Simulation summary

alpha-Al2O3 (R-3c), zirconium replacing aluminum adjacent to fluorine replacing oxygen, charge -1, spin 1/2, about C1 symmetry, nucleus: Zr with 5 O at 2.06 to 2.37 Å and 1 F at 2.11 Å, part of the defect and with the most spin by HSE06 hybrid DFT (remark: not checked against measurements) -> ⁹¹Zr quadrupole coupling constant C_Q -25.9 MHz, η 0.54
substitutionally Tl-doped Σ9 (221)[1-10] symmetric tilt boundary in fcc Au, 0.51 nm² of boundary per Tl atom, tensile test along the boundary normal at T = 0 K, in-plane lattice constants held fixed, 76-site bicrystal, shortest in-plane dimension 5.8 Å, boundary separation 13 Å by r2SCAN meta-GGA (remark: not checked against measurements; the boundary with Tl gave way in part first, so it may depend much on the loading steps) -> change in ideal tensile strength relative to the clean grain boundary -15.0 %
monoclinic Ga2O3, bismuth replacing gallium, 6-coordinate Ga site, mean Ga–O bond length 2.00 Å, spin-only moments 0 μB (charge +2) and 1 μB (charge +1) by HISS (remark: from an extrapolated curve; such barriers missed their lab check, and real ones can be far lower) -> classical electron capture barrier at charge +2 from the configuration coordinate diagram 0.31 eV
diamond (C), substitutional boron adjacent to substitutional aluminum, charge -1, spin 1/2, about C3v symmetry, nucleus: C with 1 B at 1.54 Å and 3 C at 1.54 Å, 1.54 Å from the atom with the most spin, mean of 3 alike by DD-PBE0 on HSE06 geometries -> isotropic HFCC for ¹³C -10.3 MHz, ¹³C anisotropic hyperfine parameter b (A∥ = a + 2b) 2.80 MHz, Voronoi atomic spin population ρ 0.019 electrons
reaction Ru(acac)2(CO)2* → Ru(acac)2(CO)* + CO* on Ru(10-15) precovered with 5.9 NH per nm², 1.69 nm² cell, acac: acetylacetonate by harmonic transition-state theory on optB88-vdW//rev-vdW-DF2 (remark: the same calculation in rev-vdW-DF2 missed its lab check on clean surfaces' barriers; the layer rearranges into a higher form than its reference, and a lower one may exist; the search may have missed a lower arrangement of the layer; the barrier may be far too high, as the top wasn't joined to the reactant; no saddle, as the path falls straight to the products; may be too fast, as any rise to the separated fragments isn't counted) -> 200 °C forward rate constant, log10(k/s⁻¹) 8.1, 300 °C forward rate constant, log10(k/s⁻¹) 8.7, 400 °C forward rate constant, log10(k/s⁻¹) 9.1, log10 of the reactive sticking probability at 300 °C, assuming no blocking by the layer 0.0
N vacancy with added H near the Al2O3/Al0.25Ga0.75N(0001) interface, d = 1.5 Å into Al0.25Ga0.75N, interface 1: Ga-polar Al0.25Ga0.75N(0001)/Al2O3 by r2SCAN meta-GGA (remark: one site in one model; the defect moves or rebonds away from this site; includes a wider rearrangement of the stack; an unsure charge correction; the passivant doesn't stay bonded at the defect; its depth differs with its charge; not checked against measurements) -> E_B for H relative to H_i 5.0 Å into Al0.25Ga0.75N (E_F at Al0.25Ga0.75N VBM, E_B > 0 bound) 0.18 eV, ΔE_b (positive if bound) with respect to H_i 5.0 Å deep in the Al0.25Ga0.75N, E_F at midgap(Al0.25Ga0.75N) 0.18 eV
MgZn7Se8 (F-43m), nitrogen at an interstitial site, chemically ordered alloy by DD-RSH-CAM (remark: a lower state may be missing; this method missed its lab check) -> E(+1/0) - E_VBM 0.93 eV, E_CBM - E(+1/0) 2.27 eV, E(0/-1) - E_VBM 2.15 eV, E_CBM - E(0/-1) 1.05 eV
wurtzite AlN (P63mc), Be on Al's site next to Ge on Al's site, charge +1, spin 1/2, about C1 symmetry, nucleus: N with 3 Al at 1.88 to 1.89 Å, with the most spin by r2SCAN on HSE06 geometries -> ¹⁴N nuclear quadrupole coupling constant 5.40 MHz, Voronoi atomic spin population ρ 0.725 electrons
fluorinated (111) surface of bixbyite In2O3 bearing 3.4 bridging fluorine atoms per square nanometer, etch step *InF + *O + HF(g) + HF(g) → *InF-F + *O-H + HF(g) (HF splitting its H-F bond over InF and O, with a second HF as the proton's relay), at a site with one In that starts bonded to O at 2.15, O at 2.16, O at 2.20, O at 2.25, O at 2.27 and F at 2.28 Å, 1.78 nm² cell by r2SCAN+rVV10 -> change in outward dipole moment per cell after the reaction step and removal of any gaseous product, relative to the surface before the step -0.18 e Å
the reaction MoCl4* + SiCl3* → MoCl3* + SiCl4* on Mo/Si-terminated tetragonal MoSi2(110) by r2SCAN+rVV10//rev-vdW-DF2 (remark: the same calculation in rev-vdW-DF2 missed its lab check) -> E_act vs. separately adsorbed reactants 1.04 eV
near-interfacial nitrogen vacancy in the Si3N4/GaN(1-100) system, 0.5 angstroms inside the GaN from interface 2, at a site with 3 Ga and 1 Si bonds by HSE06 hybrid DFT (remark: one site in one model) -> total spin magnetic moment (q = +1) 0.00 μB, minimum Si-Ga distance across the vacancy (q = +1) 3.00 angstrom
bare Pt(111), ordered monolayer of the alkyne C12H5F17 (R-C≡CH → RCC* + ½ H2, R = 1H,1H,2H,2H-perfluorodecyl), 2.5 molecules per nm², 1 per cell by r2SCAN+rVV10 on rev-vdW-DF2 geometries (remark: this kind of calculation missed its lab check; such changes were mostly too negative) -> Φ_coated − Φ_uncoated -0.68 eV